Crystal & Space group & Case & Method & Remark & Result \\
\hline
β-Si$_3$N$_4$ & P6$_3$/m, #176 & Zn interstitial defect, +2 charge state, 1 × 10²⁰ defects per cm³, excluding scattering by free carriers, isotropic average & HSE06 (partly with r2SCAN force constants) + T-matrix and Boltzmann transport & the same calculation in r2SCAN missed its lab check on dopants that give free carriers; the defect's scattering is probably a little low; this method makes the pure crystal's conductivity far too high; rough, as an atom is too loosely held to be harmonic & κ$_{lat}$ at 300 K with boundary scattering (L = 20 nm) 21.8 W/(m·K); κ$_{lat}$ at 300 K with boundary scattering (L = 100 nm) 49.3 W/(m·K); κ$_{lat}$ at 300 K with boundary scattering (L = 1000 nm) 89.2 W/(m·K) \\
HCl* → Cl* + H* on O-precovered Ir(111) (5.8 O/nm²) & - & simulation cell of 1.03 nm² in the surface plane & r2SCAN+rVV10//rev-vdW-DF2 & the same calculation in rev-vdW-DF2 missed its lab check on clean surfaces' barriers & reverse reaction barrier with respect to separately adsorbed products 0.96 eV; TS energy shift, covered minus clean surface, gas-referenced -0.07 eV \\
an isolated pair of neutral Be and Hf atoms & - & lowest electronic state found, head-on collision, by centre-of-mass energy & scalar-relativistic PBE0 & not checked against measurements & classical turning point at 300 eV 0.574 Å; classical turning point at 1000 eV 0.383 Å; classical turning point at 3000 eV 0.2451 Å \\
AlN & - & Pt atom occupying an Al lattice site, charge -3, atom: N with 3 Al at 1.79 to 1.80 Å, 2.5 Å from the defect & HSE06 ΔSCF on r2SCAN geometries & such values missed their lab check & E$_B$(N 1s) − E$_B$(N 1s, perfect crystal) -2.79 eV \\
TiO$_2$:Al (rutile, 2 Al_Ti + 1 V_O in 16 f.u.) & - & lowest arrangement found, (001) film at -2% biaxial strain, space group Fmm2, the ideal rutile cell's axes a ≤ b, single domain at 0 K and fixed strain & r2SCAN+rVV10 with PBEsol's Born charges and ε∞ & this method missed its lab check; the rutile cell can't hold a distortion that may lower it; functionals disagree on whether it's polar; the cell is polar, so this may be a frozen ferroelectric's response; undoped rutile TiO2 comes out much too soft & out-of-plane differential permittivity averaged over fields from −1 to +1 MV/cm 191; P$_{ind}$ normal to the film (E = 1 MV/cm) 16.86 μC cm⁻²; dielectric energy storage density under a field of 1 MV/cm perpendicular to the film 6.79 J/cm³ \\
reaction Rh(cod)(Cp)* → Rh(cyclo[CH2CH2CHCHCH2CHCHCH])(Cp)* + H* on Rh(111) precovered with 5.7 NH per nm² & - & 1.57 nm² cell, cod: 1,5-cyclooctadiene & r2SCAN+rVV10//rev-vdW-DF2 & the same calculation in rev-vdW-DF2 missed its lab check on clean surfaces' barriers; the slab's lower magnetic state isn't used & energy barrier for the surface reaction from the adsorbed initial state 1.23 eV; transition-state level on the energy profile, with the gas-phase reactant as zero -0.05 eV \\
amorphous phase of In-Ga-Zn-O with 2:1:1 cation stoichiometry & - & Zn atom (bonded to 4 O; 1.97 Å from the defect) at an O vacancy (charge 0; the missing O was bonded to 1 In, 1 Ga and 1 Zn; nearest metals Ga at 1.5 Å, In at 1.7 Å, Zn at 2.0 Å, Ga at 3.1 Å and Zn at 3.5 Å) & DFT-r2SCAN & not checked against measurements; a learned potential made the glass; with the core hole its sign may differ & Zn 1s binding energy shift without final-state effects, relative to the Zn average in the defect-free film 0.71 eV; defect-induced initial-state shift in the Zn 1s binding energy of the same atom 0.49 eV \\
second transition state in the aqueous cleavage of the Ge-Ge bond of Ge(GeH3)(OH)2-GeH3 (a cluster model of germanium) by water (helped by HF) & - & 3 further explicit waters, etchant at 1 mol/L, direct path with no adduct; at this point: 2 H transfers & ωB97M-V/SMD//B3LYP-D4 & - & IAO atomic charge at the Ge centre 1.33 e; IAO partial charge of the leaving germanium atom -0.33 e \\
bare Ru(0001) slab & - & F atom (in F4W; bonded to W, and to Ru of the surface; one of 2 alike) of the adsorbed product of the step WF5* → WF4* + F* (earlier: WF6 dissociates at its bond to F), adsorbed at a surface density of 0.99 × 10¹⁴ per cm² & r2SCAN on r2SCAN+rVV10 geometries & the product may have lower forms & ground-state Bader charge of F -0.67 e; q$_{Bader}$(F) with the core hole (hole charge included) -0.03 e; core-hole-induced increase in the adsorbate's Bader electron count (overestimates CT) 0.66; CLS_max − CLS_min for F 1s over like atoms (initial state) 0.07 eV \\
amorphous phase of In-Ga-Zn-O with 3:1:2 cation stoichiometry & - & Ga atom (bonded to 5 O at 1.81 to 2.11 Å), melt-quench model no. 2, without defects & LAK on r2SCAN geometries & such values missed their lab check; a learned potential made the glass & ⁷¹Ga quadrupole coupling constant (C_Q) -24.6 MHz \\
polar orthorhombic ZrO$_2$ & - & K interstitial defect, dopant-favourable growth limit, μ_K − μ_K(elemental) = -0.1 eV & r2SCAN with HSE06 band edges + a polaron self-interaction correction & a lower state may be missing; not checked against measurements & defect formation energy at the valence band maximum (q = 0) 6.80 eV \\
monoclinic Ga$_2$O$_3$ & C2/m, #12 & β-Ga2O3 prototype, lattice parameters b < c < a, monoclinic angle β = 104°, equal biaxial tensile strains in (001), σ$_⊥$ = 0 & DFT-r2SCAN & - & lowest Christoffel eigenvalue ρv² over all propagation directions (4% biaxial strain) 15.1 GPa \\